Q: What does r2SCAN + Landauer transport give for Ti segregated at the fcc Cu Σ5 (310)[001] symmetric tilt GB (occupying Cu lattice sites, 1.24 solutes per nm²) (remark: this method missed its lab check on pure metals' clean boundaries; what a magnetic solute adds depends strongly on the functional; the functionals differ on the solute's moment; may not be converged)?
A: The segregation-induced change in GB specific resistance is 0.146 fΩ m², the specific resistance is 0.299 fΩ m², the mean electron reflection probability is 25.5 % and the areal Landauer conductance is 0.8532 ×10¹⁵ S/m².